Calculations on an O vacancy with 2 N in place of 2 O beside it (charge +5; spin moment 1 μB; 1.4 Å into the amorphous InGaZnO4 from the interface; nearest its centre are O at 1.6 Å, O at 2.1 Å and N at 2.1 Å) in a stack of bilayer of a-SiO2 on top of a-InGaZnO4 with PBEsol on HSE06 geometries (remark: atoms' shifts narrowly missed their lab check; one small model of the interface; includes a wider rearrangement of the stack; an unsure alignment; atoms move off their sites; the defect has rebonded away from its first site) yield an initial-state In 3d binding-energy shift caused by the defect (one atom 3.8 Å from the defect's centre) of -0.09 eV, an initial-state Ga 2p binding-energy shift caused by the defect (one atom 3.9 Å from the defect's centre) of 0.63 eV, an initial-state O 1s binding-energy shift caused by the defect (one atom 3.9 Å from the defect's centre) of 0.39 eV, an initial-state Zn 2p binding-energy shift caused by the defect (one atom 4.3 Å from the defect's centre) of 0.70 eV, an initial-state O 1s binding-energy shift caused by the defect (one atom 4.4 Å from the defect's centre) of -0.18 eV and an initial-state O 1s binding-energy shift caused by the defect (one atom 4.5 Å from the defect's centre) of 0.86 eV.